First-principles data

an NbOI2-type monolayer of NbOBr2, at -1% biaxial strain, relaxed from a polar start | GGA-PBEsol (remark: not checked against measurements) | periodicity along the metal-oxygen chain axis: 3.825 Å | lattice vector length along the halogen-bridged axis: 6.896 Å | thickness t between the top and bottom planes of atoms: 4.18 Å | dimerization, long minus short halogen-bridged metal–metal distance: 0.941 Å | in-plane polarization P_2D: 64 pC/m | cation effective charge over the full polar displacement: 10.7 e